* IrMn₂Hf₃ (P4/mmm), point defect Co_Mn, site fraction 1/8: r2SCAN substitution energy -0.83 eV
* YRu2 (P63/mmc), (10-10) surface, 4.5 Å film: r2SCAN density of states within about 0.2 eV of the Fermi level 1.340 states/eV per atom
* (100)-oriented CrNb₄N₅ surface (I4/m), 6.9 Å thick layer: PBEsol mean distance to the nearest neighbour 2.068 Å, distance between the film's outermost nuclei 6.230 Å, shortest distance between two atoms 2.005 Å
* YSc2N3 (Cmcm), (100) surface, 5.7 Å film: HSE06 calculated band gap 2.20 eV
* Ti2TaMoPt4Al8 (Fmm2): AM05 density of states within about 0.4 eV of the Fermi level 0.721 states/eV per atom
* IrRuTaMg (F4̄3m), point defect Li_Mg, site fraction 1/8: SevenNet-0 (machine-learned potential) substitution energy 0.30 eV
* Ni₃Mg₂LiH₉ (P3̄m1): mBEEF density of states within about 0.4 eV of the Fermi level 0.132 states/eV per atom
* (112̄0)-oriented Ti₄C₂GeSn surface (P6̄m2), 4.7 Å thick layer: PBEsol density of states within about 0.2 eV of the Fermi level 0.582 states/eV per atom
* Bi4TeSeS (P21/m): r²SCAN+D3(BJ) volume 31.4 Å³/atom
* W₃B₄ (Immm): r2SCAN density of states within about 0.4 eV of the Fermi level 0.342 states/eV per atom
* (100)-oriented tetragonal yttrium oxychloride surface (P4/nmm), 9.7 Å thick layer: MACE-MPA-0 (machine-learned potential) surface energy 0.71 J/m2
* CrW₃V₄ (P4/mmm), neutral point defect Cr_V (8-fold site), 32-atom simulation cell, with respect to the elemental phases: SevenNet-l3i5 (machine-learned potential) formation energy 0.18 eV
* Ru5Co (R32), (10-10) surface, 6.6 Å film: r2SCAN work function 4.42 eV
* (010)-oriented Bi₄AuPd surface (P2₁/c), 3.4 Å thick layer: r2SCAN surface energy 0.48 J/m2
* Ti₂MgCaO₆ (R3), point defect Cu_Mg, site fraction 1/4: PET-OMat-S (machine-learned potential) substitution energy 4.98 eV
* (100)-oriented Ta₂ZrSi₂ surface (P4/mbm), 10.3 Å thick layer: r2SCAN surface energy 2.67 J/m2
* Pd6Ge2Sb (P-62m): r2SCAN volume 15.9 Å³/atom
* CaTiN2 (Pmmn), (100) surface, 7.2 Å film: PBEsol ionization energy 3.62 eV
* (101̄0)-oriented Al₃NiY₃Ge₂ surface (P6̄2m), 11.9 Å thick layer: GAM surface energy 1.31 J/m2
* HfSTe (P3m1): rVV10 density of states within about 0.4 eV of the Fermi level 0.266 states/eV per atom
* ZnPtSr (P6₃/mmc): r2SCAN lattice constant a 4.357 Å, lattice constant c 8.615 Å
* Cu₃Ni₄Co (P1): EAM (force field) volume 11.3 Å³/atom
* SrCaSi4 (P-3m1), Cd substituting for Ca, 1 in 4: HSE06 density of states within about 0.4 eV of the Fermi level 0.155 states/eV per atom
* (010)-oriented CuNiPdLa₂ surface (P2₁/m), 6.2 Å thick layer: HSE06 calculated band gap 0.00 eV